* Ca₂ZnAs₂ (space group Cmc2₁): r2SCAN+D3(BJ) mean electronic relative permittivity 9.191, long-wavelength refractive index (mean over directions) 3.032